At the r2SCAN on r2SCAN+rVV10 geometries level, a surface Hf atom (bonded to 4 O and 2 F, and to F of the adsorbate; 0.9 Å below the adsorbate-free surface's top heavy atom) beside intact adsorbed MoF6 on monoclinic HfO2(001) after fluorination, with 7.6 F atoms/nm² in bridge sites (adsorption density 0.95 nm⁻²) (remark: one of several forms of this termination; the surface is metastable, as it has a lower form; partly dissociated, with a bond stretched by over 18%; at best metastable, as a reacted form is lower) shows a ground-state Bader charge of Hf of 2.70 e and a QTAIM charge of Hf in the presence of the core hole, including the hole's charge of 2.89 e.
According to HSE06 on r2SCAN geometries, interstitial N at the C core of the 90° Shockley partial in SiC [F-43m, #216] (Burgers vector 1/6⟨112⟩, line along ⟨110⟩, glide plane (111), core structure: glide set, with the double-period reconstruction, one defect per 12.3 Å of line) (remark: the same calculation in r2SCAN missed its lab check in Si) has a binding energy to the dislocation (positive = attractive) at a Fermi level 0.55 eV above the VBM of 3.61 eV and a binding energy to the dislocation (positive = attractive) at a Fermi level 2.23 eV above the VBM of 4.38 eV.
According to LAK on r2SCAN geometries, the metal with the most spin at an O vacancy holding one H (charge 0; with one electron trapped on metals) in amorphous In-Ga-Zn oxide (In:Ga:Zn = 1:2:1) (remark: not checked against measurements; a learned potential made the glass; the isotropic part lacks core polarization; such forms are almost never the stable ones; some sites may ionize in a larger cell) has an isotropic ¹¹⁵In hfcc, mean across 10 sites where it is In of 4839 MHz, a ¹¹⁵In contact hyperfine constant (min over sites where that atom is In, N = 10) of 2115 MHz, an isotropic part of the ¹¹⁵In hyperfine tensor (highest across 10 sites where the atom concerned is In) of 8607 MHz and a 1σ spread of ¹¹⁵In A_iso over 10 sites where that metal is In of 2431 MHz.
According to PBEsol ΔSCF on r2SCAN+rVV10 geometries, a C atom (in C6H17HfN2O; bonded to 3 H and N; C-N 1.47 Å) of the adsorbed product of the step O-Hf(NEtMe)3* + H2O → O-Hf(NEtMe)2(OH)* + HNEtMe (earlier: Hf(NEtMe)4 binds at O-H and loses NEtMe as HNEtMe) on a-InGaZnO4 functionalized with OH at 6.9 groups/nm² (adsorption density 0.86 nm⁻²) (remark: its lab check passed, but had no case like this; one small patch, and a learned potential made the glass; the surface is metastable, as it has a lower form; the product may have lower forms) has an EB(C 1s) (adsorbate-free surface E_vac = 0, calibrated to one experimental line) of 289.95 eV.